Computed values

HSE06 ΔSCF on r2SCAN geometries gives a Ga atom (neighbours O at 1.89, 1.89, 1.92 and 2.01 Å; H at 1.75 Å; nearest metal Ga at 2.95 Å; 1.75 Å from the defect) at interstitial H (charge -1; as H on metal; nearest metals Ga at 1.8 Å, In at 2.0 Å, Zn at 2.3 Å, Ga at 2.9 Å and In at 3.2 Å) in amorphous InGaZnO4 (remark: not checked against measurements; a learned potential made the glass; usually not the lowest form at this charge; includes a lasting rearrangement of the glass; without the cell's charged background, about 0.2 eV higher per unit of positive charge) a Ga 2p binding energy relative to the average for gallium in the defect-free film of -0.16 eV.